Computed values

## tin cadmium mercury sulfide Sn₄CdHg₃S₈ (P3̄m1)
GGA-PBEsol results
remark: doubtful: the cell and its end members may not have kept one structure
energy of mixing from SnHgS2 and SnCdS2 in the P-3m1 structure: 63.22 meV/atom